Calculated properties

[DFT (LDA)] Co1 Cu1 Ni1 (space group I4mm): ΔE_f = 0.1 eV per atom
[DFT (PBEsol)] C40 tantalum digermanide (space group P6422): ΔE_f = -0.3 eV per atom
[hybrid DFT (HSE06)] Ag2 Cd1 Sn1 Te4 (space group I-42m): ΔE_f = -0.3 eV per atom
[DFT (r2SCAN)] Zr4Ti4Si3Ge (space group I4mm): ΔE_f = -0.8 eV per atom
[PET-OMat-S (machine-learned potential)] titanium tin carbide (Ti2SnC) (space group R3m): ΔE_f = -0.7 eV per atom
[DFT (r2SCAN)] Bi1 Cu2 Tl1 (space group Pmmn): ΔE_f = 0.2 eV per atom
[DFT (PBEsol)] Ba3Ti2S6 (space group I4/mmm): ΔE_f = -1.9 eV per atom
[AM05] Ge4 Hf1 Ti1 (space group Amm2): ΔE_f = -0.5 eV per atom
[SevenNet-0 (machine-learned potential)] SrCaZr2O6 (space group Pmc21): ΔE_f = -3.3 eV per atom
[DFT (r2SCAN)] Hf1 O6 Sb2 Sr1 (space group R3): ΔE_f = -2.4 eV per atom
[DFT (PBEsol)] Bi1 In1 Ti6 (space group Pm-3): ΔE_f = -0.2 eV per atom
[DFT (LDA)] Mo3 S3 Se2 Te1 (space group Cm): ΔE_f = -0.8 eV per atom
[rVV10] As1 Ba2 P1 Sc2 (space group Imma) (remark: doubtful: it includes the strain energy of another functional's geometry): ΔE_f = -0.9 eV per atom
[DFT (PBEsol)] Al2 Ni5 (space group R-3m): ΔE_f = -0.4 eV per atom
[DFT (LDA)] C3 Nb1 Ta1 V1 (space group P-3m1): ΔE_f = -0.6 eV per atom
[DFT (r2SCAN)] Al4 As3 In2 P3 (space group P3m1): ΔE_f = -0.6 eV per atom